Computed values

crystal	symmetry	theory	Sommerfeld constant γ [mJ/(mol K²)]
hexagonal CaB$_2$ (calcium diboride)	P6/mmm, hexagonal	PBEsol with the coupling to phonons	4.07